| crystal | symmetry | method | remark | result |
|---|---|---|---|---|
| Al3GaBAs5 | R3m | PET-OMat-S (machine-learned potential) | - | VRH shear modulus G 42.27 GPa; polycrystalline Young's modulus (Hill) 105.8 GPa; single-crystal elastic constant C11 127.6 GPa; single-crystal elastic constant C12 42.87 GPa; single-crystal elastic constant C13 35.46 GPa; single-crystal elastic constant C33 156.9 GPa |
| ordered In0.2Ga0.8Sb | Imm2 | PET-OMat-S (machine-learned potential) | - | VRH shear modulus G 24.76 GPa; polycrystalline Young's modulus (Hill) 61.84 GPa; Poisson's ratio (Hill) 0.248; estimated Vickers hardness (empirical correlation) 3.739 GPa; v_L (polycrystal) 3.726 km s⁻¹; transverse sound velocity v_t of the polycrystalline aggregate 2.156 km s⁻¹ |
| RhYC2 | Amm2 | PET-MAD-S 1.6 (machine-learned potential) | - | VRH shear modulus G 81.96 GPa; polycrystalline Young's modulus (Hill) 211.5 GPa; Poisson's ratio (Hill) 0.290; v_L (polycrystal) 6.415 km s⁻¹; transverse sound velocity v_t of the polycrystalline aggregate 3.486 km s⁻¹; Debye temperature from elastic wave velocities 488.9 K |
| Pb3SeTe2 | P-3m1 | DFT-PBEsol | - | VRH shear modulus G 27.92 GPa; polycrystalline Young's modulus (Hill) 70.00 GPa; single-crystal elastic constant C11 83.39 GPa; single-crystal elastic constant C12 22.47 GPa; single-crystal elastic constant C13 36.79 GPa |
| TaNi6Si4 | P-6m2 | PET-OMat-S (machine-learned potential) | - | VRH shear modulus G 74.17 GPa; polycrystalline Young's modulus (Hill) 197.4 GPa; single-crystal elastic constant C11 273.2 GPa; single-crystal elastic constant C12 146.5 GPa; single-crystal elastic constant C13 157.2 GPa; single-crystal elastic constant C33 280.0 GPa |
| In2Ga3As4Sb | R3m | DFT-PBEsol | - | VRH shear modulus G 28.51 GPa; polycrystalline Young's modulus (Hill) 73.36 GPa; single-crystal elastic constant C11 95.97 GPa; single-crystal elastic constant C12 39.43 GPa; single-crystal elastic constant C13 32.67 GPa; single-crystal elastic constant C33 114.8 GPa |
| SrBaSi | Pnma | DFT-PBEsol | - | VRH shear modulus G 16.65 GPa; polycrystalline Young's modulus (Hill) 42.03 GPa; Poisson's ratio (Hill) 0.263; v_L (polycrystal) 3.568 km s⁻¹; transverse sound velocity v_t of the polycrystalline aggregate 2.025 km s⁻¹; Debye temperature from elastic wave velocities 205.9 K |
| Ag4Zn2Al | I4/mmm | MACE-MPA-0 (machine-learned potential) | doubtful: it relaxed to a cell whose proportions differ from the given one's by over 8% | VRH shear modulus G 20.45 GPa; polycrystalline Young's modulus (Hill) 56.30 GPa; single-crystal elastic constant C11 87.78 GPa; single-crystal elastic constant C12 65.36 GPa; single-crystal elastic constant C13 73.70 GPa; single-crystal elastic constant C33 84.71 GPa |
| Cs3BO3 | P6_3/m | MACE-MPA-0+D3(BJ) (machine-learned potential) | - | VRH shear modulus G 6.89 GPa; polycrystalline Young's modulus (Hill) 17.56 GPa; single-crystal elastic constant C11 21.65 GPa; single-crystal elastic constant C12 9.35 GPa; single-crystal elastic constant C13 7.58 GPa; single-crystal elastic constant C33 24.49 GPa |
| Co3Al2Ge | Cmmm | PET-OMat-S (machine-learned potential) | - | VRH shear modulus G 64.06 GPa; polycrystalline Young's modulus (Hill) 170.3 GPa; Poisson's ratio (Hill) 0.329; v_L (polycrystal) 5.948 km s⁻¹; transverse sound velocity v_t of the polycrystalline aggregate 3.000 km s⁻¹; Debye temperature from elastic wave velocities 439.9 K |
| IrCoGe2 | Pmn2_1 | PET-OMat-S (machine-learned potential) | - | VRH shear modulus G 64.25 GPa; polycrystalline Young's modulus (Hill) 169.8 GPa; highest Gamma-point phonon wavenumber of the calculated cell 275.5 cm-1; enthalpy of mixing ΔH_mix from the Pnma end members CoGe and IrGe 4.399 meV atom⁻¹; Poisson's ratio (Hill) 0.322; v_L (polycrystal) 4.694 km s⁻¹ |
| ordered Hg0.2Zn0.8Te | R3m | Stillinger-Weber (force field) | - | VRH shear modulus G 18.71 GPa; polycrystalline Young's modulus (Hill) 49.87 GPa; single-crystal elastic constant C11 78.78 GPa; single-crystal elastic constant C12 37.88 GPa; single-crystal elastic constant C13 34.43 GPa; single-crystal elastic constant C33 76.10 GPa |